DFT results

Calculations on a thin (100)-oriented layer of Ni₂AgSn (t_film ≈ 9 Å, surface ∥ parent {0001}_hex, Bi replacing the outermost Sn) with WC yield a density of electronic states g(E) within roughly 0.2 eV on either side of the Fermi level of 0.649 states/eV per atom.
Calculations on the (11-20) face of Mo₂Ru₃Ni (P3m1, no. 156) (6.8 Å thick layer) with r2SCAN+rVV10 yield a density of electronic states g(E) within roughly 0.2 eV on either side of the Fermi level of 1.188 states/eV per atom.